Cs2FeVSe4(100) (P4_222, No. 93) by r2SCAN+rVV10 => surface energy 0.5 J m-2
Co7B(321) (Im-3m, No. 229) by DFT (r2SCAN) (remark: perhaps lowered by a distortion) => surface energy 2.1 J m-2